{"compound": "SnGeSi6", "space_group": "P-42m", "system": "In substituting for Sn, 1 in 4", "method": "SevenNet-0 (machine-learned potential)", "substitution energy E_sub [eV]": 0.4}
{"compound": "trigonal Te", "space_group": "P3_121", "system": "substitutional bismuth, sublattice concentration 1/27", "method": "SevenNet-0 (machine-learned potential)", "remark": "doubtful: it includes the strain energy of another functional's geometry", "substitution energy E_sub [eV]": -0.4}
{"compound": "CaLi2", "space_group": "I4_1/amd", "system": "lanthanum on the calcium site, sublattice concentration 1/8", "method": "PBEsol", "substitution energy E_sub [eV]": 0.6}
{"compound": "MgGePb2N4", "space_group": "I-4", "system": "indium on the germanium site, sublattice concentration 1/4", "method": "LDA", "remark": "doubtful: it includes the strain energy of another functional's geometry", "substitution energy E_sub [eV]": 0.8}
{"compound": "Sr2HfZrO6", "space_group": "I4/m", "system": "fluorine on the oxygen site (2-fold site), sublattice concentration 1/18", "method": "SevenNet-l3i5+D3(BJ) (machine-learned potential)", "substitution energy E_sub [eV]": 0.8}
{"compound": "SnPb3TeSe3", "space_group": "Cm", "system": "Bi substituting for Te, 1 in 4", "method": "PET-OMat-S (machine-learned potential)", "substitution energy E_sub [eV]": 1.2}
{"compound": "cubic SrF2", "system": "barium on the strontium site, sublattice concentration 1/8", "method": "PBEsol", "substitution energy E_sub [eV]": 0.5}
{"compound": "VSiC2", "space_group": "R3m", "system": "In substituting for V, 1 in 7", "method": "PET-OMat-S (machine-learned potential)", "substitution energy E_sub [eV]": 1.5}
{"compound": "FeCoNi", "space_group": "I4mm", "system": "platinum on the cobalt site, sublattice concentration 1/9", "method": "revPBE", "remark": "doubtful: it includes the strain energy of another functional's geometry", "substitution energy E_sub [eV]": -0.4}
{"compound": "WSiGe", "space_group": "Pmmn", "system": "Zr substituting for W (next to 6 Ge and 4 Si), 1 in 8", "method": "PET-OMat-S (machine-learned potential)", "substitution energy E_sub [eV]": -0.9}
{"compound": "MgCd2ZnO4", "space_group": "P3m1", "system": "lithium on the magnesium site, sublattice concentration 1/4", "method": "r2SCAN", "remark": "doubtful: it includes the strain energy of another functional's geometry", "substitution energy E_sub [eV]": 3.6}
{"compound": "Cr5Te8", "space_group": "C2/m", "system": "manganese on the chromium site (7-fold site), sublattice concentration 1/10", "method": "LDA", "substitution energy E_sub [eV]": 0.1}
{"compound": "ordered InAs0.5Sb0.5", "space_group": "P-4m2", "system": "tin on the arsenic site, sublattice concentration 1/8", "method": "r2SCAN", "remark": "doubtful", "substitution energy E_sub [eV]": 1.1}
{"compound": "Pd2Al3", "space_group": "C2/m", "system": "silver on the palladium site, (11-20)-oriented, in-plane biaxial strain of -1.5%, 1 of 12 sites doped", "method": "revPBE", "remark": "doubtful: it includes the strain energy of another functional's geometry", "substitution energy E_sub [eV]": 1.8}
{"compound": "ZrWC", "space_group": "P3m1", "system": "titanium on the zirconium site, sublattice concentration 1/9", "method": "PBEsol", "remark": "doubtful: it includes the strain energy of another functional's geometry", "substitution energy E_sub [eV]": -0.2}
{"compound": "Co2PtPdSi4", "space_group": "Pm", "system": "zinc on the cobalt site (next to 2 Co, 2 Pt and 6 Si), sublattice concentration 1/8", "method": "PET-OMat-S (machine-learned potential)", "substitution energy E_sub [eV]": 2.1}
{"compound": "ordered Zr0.5Ti0.5Si", "space_group": "Pmn2_1", "system": "aluminum on the silicon site (next to 2 Si, 4 Ti and 3 Zr), sublattice concentration 1/16", "method": "PBEsol", "substitution energy E_sub [eV]": 1.0}
{"compound": "LiP5", "space_group": "Pna2_1", "system": "germanium on the phosphorus site (site 5 of 5), sublattice concentration 1/20", "method": "PBE", "substitution energy E_sub [eV]": 1.0}
{"compound": "ordered Sb2S1.5Se1.5", "space_group": "Pm", "system": "arsenic on the selenium site (site 5 of 6), sublattice concentration 1/12", "method": "PBE+D3(BJ)", "substitution energy E_sub [eV]": 1.4}
{"compound": "Li2GaPTe", "space_group": "P4/mmm", "system": "tin on the phosphorus site, sublattice concentration 1/5", "method": "PBE", "remark": "doubtful", "substitution energy E_sub [eV]": 1.2}
{"compound": "ordered In0.75Ga0.25N", "space_group": "P3m1", "system": "oxygen on the nitrogen site (site 4 of 4), sublattice concentration 1/16", "method": "PBE+D3", "remark": "doubtful: it includes the strain energy of another functional's geometry", "substitution energy E_sub [eV]": -2.1}
{"compound": "hexagonal Na3Sb", "space_group": "P6_3/mmc", "system": "lead on the sodium site (11-fold site), sublattice concentration 1/18", "method": "LAK", "remark": "doubtful: it includes the strain energy of another functional's geometry", "substitution energy E_sub [eV]": 1.1}
{"compound": "InAlP2", "space_group": "P-4m2", "system": "Si substituting for Al, 1 in 8", "method": "PBE", "remark": "doubtful", "substitution energy E_sub [eV]": 2.1}
{"compound": "ordered GaTe0.25Se0.75", "space_group": "P3m1", "system": "iodine on the selenium site (site 1 of 3), (0001)-oriented, in-plane biaxial strain of +2.4%, 1 of 12 sites doped", "method": "PBE+D3(BJ)", "remark": "doubtful", "substitution energy E_sub [eV]": 0.9}